Computed values

Q: What does RPBE give for Ag at the Σ7 (321)[-111] symmetric tilt grain boundary in fcc Cu (1.05 solute atoms per nm²) (remark: the same calculation in r2SCAN missed its lab check)?
A: The lowest segregation energy E$_{seg}$,min with respect to the most stable solute site in bulk Cu (negative if bound) is -0.47 eV.